aqueous conversion of [Bi(NH3)6(H2O)]³⁺ (capped octahedral, singlet) to [Bi(NH3)6]³⁺ (octahedral, singlet), mass-balanced with liquid-phase water by PBE0-D3(BJ)/SMD//B3LYP-D4 with no outer waters (remark: not checked against measurements) => standard-state Gibbs free energy change (25 °C) -0.2 kJ/mol
CH<sub>3</sub>CH<sub>2</sub>CH<sub>2</sub>CH<sub>3</sub>/Mo(110) by detailed balance with unit sticking on rev-vdW-DF2 (remark: this method missed its lab check on binding energies) => log10 of the rate constant for desorption in s⁻¹ at 200 °C 10.6, log10 of the rate constant for desorption in s⁻¹ at 300 °C 11.4, log10 of the rate constant for desorption in s⁻¹ at 400 °C 12.0
α-quartz silicon(IV) oxide, B substituting for Si complexed with P substituting for Si, charge -1, spin 1/2, about C1 symmetry, nucleus: O with 1 Si at 1.60 Å and 1 P at 1.75 Å, 1.75 Å from the atom with the most spin by DD-PBE0 on HSE06 geometries (remark: this charge is never the stable one) => a<sub>iso</sub>(¹⁷O) -194 MHz, ¹⁷O axial hyperfine parameter b with A∥ = a + 2b -28.4 MHz, ¹⁷O NQCC -6.37 MHz, integrated spin magnetization in the atom's Voronoi volume 0.181 electrons
InGaZnO<sub>4</sub> (amorphous, quench rate = 270 K/ps), Ga atom (neighbours O at 1.83, 1.85, 1.85 and 1.86 Å; nearest metal Zn at 3.13 Å; 3.06 Å from the defect) at interstitial H (charge 0; as H on metal; nearest metals Zn at 1.7 Å, In at 2.1 Å, Ga at 2.7 Å, Zn at 2.8 Å and Ga at 3.0 Å) by LAK on r²SCAN geometries (remark: a learned potential made the glass; the structure isn't a minimum in HSE06; this form is never the stable one in HSE06) => s-like net spin within the atom's PAW radius -0.002 electrons, spin-up minus spin-down p occupancy of the atom's PAW sphere -0.003 electrons, d-orbital spin population in the atom's PAW sphere 0.001 electrons
the gas-phase dissociation SnH(OH)2 → SnH(OH) + OH by PBE0-D3(BJ)//ωB97X-D3(BJ) (remark: not checked against measurements) => BDE at 0 K 2.36 eV
the aqueous cleavage of the B-O bond of B(OH)2-OSi(OH)3 (a cluster model of borosilicate glass) by water (helped by H2PO4⁻), 3 further explicit waters, etchant at 1 mol/L, associative path by ωB97M-V/SMD//B3LYP-D4 (remark: this method missed its lab check) => ΔG‡ component at 25 °C from the electronic energy in vacuum -125.6 kJ/mol, continuum solvation contribution to the Gibbs energy of activation at 25 °C 100.2 kJ/mol, contribution of the zero-point energy change to the free energy of activation at 25 °C -2.5 kJ/mol, thermal enthalpy correction to ΔG‡ (excluding ZPE) at 25 °C -4.3 kJ/mol, ΔG‡ − ΔH‡ at 25 °C (entropic term, −TΔS‡) 64.4 kJ/mol
zinc-blende SiGe in F-43m, interstitial F next to interstitial H, an ordered alloy, charge 0, C3v symmetry, local vibrational mode: the 2nd highest of 5, mainly a stretch of Si-F by HSE06 at r²SCAN's lattice => harmonic wavenumber for a supercell of 64 lattice sites with single-k-point sampling 614 cm-1
gaseous OsI, name: osmium monoiodide by ωB97M-V//ωB97X-D3(BJ) => E<sub>el</sub>(S = 5/2) − E<sub>el</sub>(S = 3/2) 0.20 eV
SiMe3(OMe) adsorbed on bare α-Al2O3(0001), coverage 0.73 per nm², reacted: split into SiC3H9O (on Al and O) and CH3 (on Al), 1 Si-C bond opened by ωB97M-V//r²SCAN+rVV10 (remark: not checked against measurements; other products may be lower) => E<sub>ads</sub> for reactive adsorption from the gas phase (negative if exothermic) -2.19 eV
Cl-substituted anatase TiO<sub>2</sub>(101), with 3.4 O/nm² of the initially bare surface replaced by 2 Cl per O, removal of one surface atom as TiCl4(g), surface unit cell of 1.16 nm² by HSE06//r²SCAN+rVV10 (remark: not checked against measurements; an upper bound) => lowest removal energy found among the sites, with any ligands supplied by the surface 1.64 eV
one Zn interstitial in porous carbon-doped oxide (SiCOH) with a methyl-to-Si ratio of 2/3, charge 0 e, most stable site in each amorphous cell, cell-averaged by r2SCAN meta-GGA (remark: not checked against measurements; the glass is a bond-switching model) => solution energy referenced to bulk Zn 1.39 eV, solution energy relative to a free Zn atom -0.09 eV
amorphous In-Ga-Zn-O (In:Ga:Zn = 1:1:4), O atom (bonded to 1 Ga and 3 Zn; 3.05 Å from the defect) at an O vacancy holding one H (charge +1; as H on metal; the missing O was bonded to 4 Zn; nearest metals Zn at 1.9 Å, Zn at 2.1 Å, Zn at 2.4 Å, Zn at 2.8 Å and Zn at 2.9 Å) by r2SCAN meta-GGA (remark: not checked against measurements; a learned potential made the glass; without the cell's charged background, about 0.2 eV higher per unit of positive charge; with the core hole its sign may differ) => initial-state O 1s binding energy relative to the average for oxygen in the defect-free film -0.07 eV, O 1s binding energy shift without final-state effects, relative to the same atom in the absence of the defect 0.05 eV
4H-carborundum in #186, O substituting for C, ground-state configuration in each charge state by HSE06 hybrid DFT (remark: not checked against measurements) => trace of the relaxation volume tensor for q = +2, E<sub>F</sub> at the VBM -1.5 Å³, relaxation volume ΔV<sub>rel</sub> of the +2 charge state, Fermi energy at the conduction band edge -0.7 Å³, sensitivity of the defect formation energy to biaxial tensile strain in the (001) plane, charge state +2, electron chemical potential at the VBM -37 meV/%, strain sensitivity of the charged-state formation energy at the VBM, q = +2, uniaxial tensile stress along [100], signed per unit tensile strain -15 meV/%
reaction Al(Me-amd)Cl2* → Al(Me-amd)Cl* + Cl* on Al-terminated RuAl(100), Me-amd: N,N'-dimethylacetamidinate by optB88-vdW//rev-vdW-DF2 (remark: the same calculation in rev-vdW-DF2 missed its lab check) => forward activation barrier from the adsorbed reactant 0.46 eV, E<sub>TS</sub> relative to the gas-phase reactant -1.99 eV
otherwise H-passivated (110) surface of Si, band of the antisymmetric Si-H stretch of SiH3 bonded to Si (2 modes per cell) at the reacting site before the step Si2H5* → SiH* + SiH4(g) (at two bonded surface atoms (Si-Si2H5 and Si-H)), 1.3 nm² supercell by rev-vdW-DF2 => intensity-weighted ⟨ν̃_harm⟩ 2148 cm-1
dissociation of adsorbed CH<sub>3</sub>NHCH<sub>2</sub> into adsorbed CH<sub>3</sub>NHCH and H on Ir(111) by optB88-vdW//rev-vdW-DF2 (remark: the same calculation in rev-vdW-DF2 missed its lab check) => forward activation barrier from the adsorbed reactant 0.58 eV
tetragonal (P42/nmc) phase of ZrO<sub>2</sub> doped with Mg on 3.12% of cation sites, with 1.56% of the O sites vacant for charge compensation, -2% biaxial strain relative to the polar phase's (001) plane, lowest-energy orientation for this phase, one Zr<sub>31</sub>MgO<sub>63</sub> SQS cell by r²SCAN+rVV10 (remark: this method missed its lab check) => ⟨ε^S⟩, static relative permittivity 37.4, static permittivity normal to the film at fixed strain, with its fourfold axis in the film's plane 50.0, smallest principal static relative permittivity, strain-clamped 19.1, ε<sub>2</sub>^S (static, ε<sub>1</sub>^S ≤ ε<sub>2</sub>^S ≤ ε<sub>3</sub>^S, principal values) 42.5, ε<sub>max</sub>^S (static, largest principal value) 50.5
substitutional Se at the Σ5(310)[001] symmetric tilt grain boundary in fcc Cu, 0 K tensile test normal to the grain boundary with no lateral cell relaxation, one Se atom for every 0.20 nm² of boundary, 40-site bicrystal model measuring 3.6 Å in its narrowest direction with a boundary every 12 Å by RPBE (remark: not checked against measurements) => segregation-induced change in ideal GB tensile strength relative to the clean GB -35.5 %
tetragonal (P42/nmc) Hf0.5Zr0.5O2 with Ba on 3.12% of the cation sites and compensating vacancies on 1.56% of the O sites, clamped to the polar phase's (001) plane at +3% biaxial strain, in its own lowest orientation, one quasi-random Zr16Hf15BaO63 cell by HSE06 on r²SCAN+rVV10 geometries (remark: not checked against measurements; the tetragonal cell is distorted, and is tetragonal only on average) => calculated VBM–CBM gap (counting any defect levels) 5.69 eV
amorphous HfO<sub>2</sub> with 6.7 OH/nm², reaction Hf(NMe2)4 → HfC8H24N4(H)* (in which the surface's O-H bond parts, with what it took from the surface in brackets; Hf(NMe2)4 = tetrakis(dimethylamido)hafnium) at a full inhibitor layer of trimethoxy(propyl)silane (bound by Si(nPr)(OMe)3 + H* → SiC5H13O2* + CH4O; 2.5 per nm²), 1.19 nm² surface unit cell by rev-vdW-DF2//r²SCAN+rVV10 (remark: not checked against measurements; an unconfirmed saddle; one patch of a glass that a learned potential made) => saddle-point energy relative to the isolated reactants 0.70 eV, ΔE‡ (from the adsorbed state) 1.28 eV, change in transition-state energy due to the inhibitor (inhibited − uninhibited, most favorable site on each) 2.57 eV
bare W(110), reaction MoO2Cl2 → MoO2Cl2* (between the inhibitors) at a full inhibitor layer of pyridine (bound by pyridine → C5H4N* + ½ H2; 4.7 per nm²), less one molecule per cell,, 1.48 nm² cell, gas at 10 Pa by transition-state theory on optB88-vdW//r²SCAN+rVV10 (remark: not checked against measurements; from a constrained structure, not a true saddle; the inhibitors move aside, over an unknown barrier; the top may be a constrained point on the way into the layer; with estimated vibrations) => log10 of the rate constant from the adsorbed state in s⁻¹ at 400 °C 7.5
B<sub>3</sub>Ru<sub>7</sub> in #186, relaxed using the r2SCAN functional by HSE06 + Boltzmann transport with a constant mean free path (remark: the same calculation in r2SCAN missed its lab check) => 295 K ordinary Hall coeff. (low field, B along a, − for electrons, + for holes) -0.013 ×10⁻¹⁰ m³/C, low-field ordinary Hall coefficient R<sub>H</sub> at 295 K for B ∥ c 5.86 ×10⁻¹⁰ m³/C, directionally averaged low-field Hall coefficient R<sub>0</sub> at T = 295 K 1.94 ×10⁻¹⁰ m³/C
disilicon dinitride oxide in #36, Al substituting for Si complexed with a H interstitial defect, charge -1, spin 1/2, about C1 symmetry, nucleus: H with 2 O at 2.39 to 2.46 Å and 2 N at 2.46 to 2.55 Å, part of the defect and with the most spin by DD-PBE0 on HSE06 geometries (remark: this charge is never the stable one) => ¹H Fermi contact coupling 1412 MHz, ¹H anisotropic hyperfine constant b (A∥ = a + 2b) -0.91 MHz, integrated spin magnetization in the atom's Voronoi volume 0.851 electrons
reaction (Cp)* → cyclo[CCHCHCHCH]* + H* on Si-terminated ZrSi2(021) (axes c < a < b) by harmonic transition-state theory on optB88-vdW//rev-vdW-DF2 (remark: the same calculation in rev-vdW-DF2 missed its lab check on barriers) => base-10 logarithm of the forward reaction rate constant in s⁻¹ at 200 °C 3.3, base-10 logarithm of the forward reaction rate constant in s⁻¹ at 300 °C 5.1, base-10 logarithm of the forward reaction rate constant in s⁻¹ at 400 °C 6.4, log10(k<sub>rev</sub>/s⁻¹) at 300 °C, per site at unit coverages 0.8
isolated neutral Co–Cu atom pair, lowest-energy electronic solution found, vs. two non-interacting atoms by scalar-relativistic Hartree-Fock (remark: not checked against measurements) => pair potential V(r) at r = 0.25 Å 8300.2 eV, pair potential V(r) at r = 0.3 Å 5373.7 eV, pair potential V(r) at r = 0.35 Å 3672.7 eV, pair potential V(r) at r = 0.4 Å 2528.9 eV, pair potential V(r) at r = 0.45 Å 1726.2 eV, pair potential V(r) at r = 0.5 Å 1203.8 eV
cyclo[CH(O)CHCHCHCHCH]* → cyclo[CCH(O)CHCHCHCH]* + H* on Ru(10-11) by rev-vdW-DF2 (remark: not checked against measurements) => ΔE<sub>rxn</sub> (species adsorbed separately) 0.06 eV
Cl-terminated Si<sub>0.75</sub>Ge<sub>0.25</sub>(001)-(2×1), pseudomorphically strained to Si (−1.0%), reaction GeH4(g) + Cl* → H* + GeH3Cl(g) (exchange with a surface group; the two bonds swap partners) at a surface Si atom, surface cell area 2.36 nm² by ωB97M-V//r²SCAN+rVV10 with a CCSD(T) cluster correction (remark: not checked against measurements; one random arrangement of the alloy) => adsorption energy prior to reaction, negative for binding -0.14 eV, reaction energy ΔE, separated reactants → separated products 0.24 eV, product-complex energy relative to the separated reactants (products adsorbed, not yet desorbed) 0.06 eV, E<sub>des</sub> of the gaseous product 0.18 eV
single Cu-for-Si substitution 3.5 Å beneath the terminating Ni layer of δ-Ni<sub>2</sub>Si(100), crystal axes b, a, c in order of increasing length by rev-vdW-DF2 (remark: this method missed its lab check on pure metals; the clean slab may be magnetic) => reaction energy ΔE for host + Cu(s) → Cu-substituted host + Si(s) 1.69 eV
Hf<sub>0.5</sub>Zr<sub>0.5</sub>O<sub>2</sub>, orthorhombic, space group Pbcn (No. 60), -2% biaxial strain relative to the polar phase's (001) plane, lowest-energy orientation for this phase, one Hf<sub>16</sub>Zr<sub>16</sub>O<sub>64</sub> SQS cell by r²SCAN+rVV10 (remark: not checked against measurements) => calculated VBM–CBM gap 5.18 eV
tetragonal rutile tin(IV) oxide, Mg substituting for Sn, charge 0, spin 1, about C2v symmetry, nucleus: Sn with 6 O at 2.03 to 2.08 Å, 3.58 Å from the atom with the most spin, mean of 4 alike by r²SCAN on HSE06 geometries => integrated spin magnetization in the atom's Voronoi volume -0.001 electrons
bare C54-TiSi2(001), surface Ti atom (bonded to H and 8 Si, and to C of the adsorbate; level with the adsorbate-free surface's top heavy atom) beside reacted Ta(NMe2)5 (split into C8H24N4Ta (on Si and Ti) and C2H6N (on Ti)), coverage 0.64 per nm² by RPBE ΔSCF on r²SCAN+rVV10 geometries (remark: its lab check passed, but had no case like this; the thin slab distorts; the surface is metastable, as it has a lower form; other products may be lower) => Ti 2p3/2 CLS relative to the substrate component 0.37 eV
cubic diindium trioxide, F substituting for O complexed with a F interstitial defect, ground-state configuration in each charge state by DD-r²SCAN (remark: the supercell may bias an open shell's anisotropy; not checked against measurements) => lowest eigenvalue of the elastic dipole tensor in charge state +1, with the Fermi level at the VBM (positive for lattice expansion) 5.9 eV, intermediate principal value of the force dipole tensor (elastic dipole, positive for dilation of the crystal) in the +1 charge state, E<sub>F</sub> at the valence band top 10.4 eV, P<sub>max</sub>(q = +1, E<sub>F</sub> = E<sub>VBM</sub>), largest eigenvalue of the elastic dipole tensor (positive = expansion) 13.9 eV